[r²SCAN] Y4AuTe (Pnma): principal component of the electric field gradient at the tellurium site = -7.94 ×10²¹ V/m², (V_xx − V_yy)/V_zz at the Te site = 0.69